Calculated properties

At the TASK level, ordered K0.5Na0.5InI2 in P2/m shows an electron band mass of 0.70 m_e.

According to DFT (r2SCAN), AgBiSnS4 in Imma has an electron band mass of 0.31 m_e.

At the r2SCAN+D3(BJ) level, Al3BP3N in Pmm2 shows an electron band mass of 0.64 m_e.

At the EV93 level, Ga5N2P2As in Imm2 shows an electron band mass of 0.12 m_e.

According to hybrid DFT (HSE06), AgTlSe2O8 in C2/m has an electron band mass of 0.43 m_e.

At the DFT (PBEsol) level, Sr3CaS4 in Pm-3m shows an electron band mass of 0.40 m_e.

At the r2SCAN+D3(BJ) level, ordered HgBr1.25Cl0.25I0.5 in Fmm2 shows an electron band mass of 0.25 m_e.

According to WC, Al3AsSb2 in I-4m2 has an electron band mass of 0.13 m_e.

According to DFT (r2SCAN), Ba3La3YO9 in R3 has an electron band mass of 0.59 m_e.

According to DFT (LDA), ordered Sn0.25Ge0.125Si0.625 in Cmm2 (remark: doubtful: the gap is so narrow that the bands may be inverted) has an electron band mass of 0.64 m_e.

According to r2SCAN-L, Ca2HgO2Cl2 in C2/m has an electron band mass of 0.66 m_e.

According to DFT (PBEsol), YSc2GaN4 in Pmmm (remark: doubtful) has an electron band mass of 0.22 m_e.

At the r2SCAN+SOC level, Na4BaP2 in R-3m shows an electron band mass of 0.18 m_e.

According to hybrid DFT (HSE06), Pb5S2Se3 in R3m has an electron band mass of 0.43 m_e.

At the r2SCAN+D4 level, KBaBi in F-43m shows an electron band mass of 0.21 m_e.

At the WC level, BeZn3S2Se2 in Amm2 shows an electron band mass of 0.17 m_e.

At the HSE06+D3(BJ) level, BiGaSb2S6 in R3m shows an electron band mass of 0.28 m_e.

According to vdW-DF-C09, CsKPbF6 in P3m1 has an electron band mass of 0.92 m_e.

At the DFT (LDA) level, Hf2N2S in P63/mmc shows an electron band mass of 0.44 m_e.

At the WC level, LiTaPtZn in F-43m shows an electron band mass of 0.34 m_e.

At the PBEsol+U level, AgMnAlTe3 in Cm (remark: not the ground state) shows an electron band mass of 0.10 m_e.

At the DFT (r2SCAN) level, BaSrSbCl in R3m shows an electron band mass of 0.44 m_e.

According to optB88-vdW, SrIn2Se4 in I422 has an electron band mass of 0.20 m_e.

According to DFT (LDA), CuCNSe in P63mc has an electron band mass of 0.45 m_e.